Simulation summary

r2SCAN run on AlAsIn₂P₂ (#8), (010) surface plane, d_slab = 4.1 Å finished: ionization energy = 5.73 eV
LAK run on rock-salt ClNa, (110) surface plane, d_slab = 4.0 Å finished: ionization energy = 6.93 eV; vs experiment: ClNa (Fm-3m): ionisation energy 8.54 eV (photoelectric threshold)
PBEsol run on In2AlP3 (P3m1), (11-20) surface, 4.1 Å film finished: ionization energy = 5.64 eV
r2SCAN+rVV10 run on Tl2O (R-3m), sheet, 4 layers finished: ionization energy = 4.88 eV
LDA run on ordered Hf₀.₇₅Zr₀.₂₅Se₂ (#164), 2D sheet, layer count 1 finished: ionization energy = 5.74 eV
PBE+D3(BJ) run on Br₂ClCsGe (#8), (010) surface plane, d_slab = 16.0 Å finished: ionization energy = 5.58 eV
revPBE run on Ga2AlNP2 (Imm2), (100) surface, 7.3 Å film finished: ionization energy = 5.01 eV
PBE0@PBE run on HfSSe (#160), 2D sheet, 4 monolayers (remark: doubtful) finished: ionization energy = 7.14 eV
HSE06@PBE run on ordered In₀.₅Al₀.₅Sb (#156), (112̄0) surface plane, d_slab = 6.7 Å finished: ionization energy = 5.28 eV
PBE run on NaSnP (P63mc), (11-20) surface, 3.9 Å film finished: ionization energy = 3.91 eV
PBE run on GeSnO4 (Cmmm), (100) surface, 9.8 Å film finished: ionization energy = 7.72 eV
optB88-vdW run on BiSbSeTe₂ (#10), 2D sheet, layer count 1 finished: ionization energy = 5.39 eV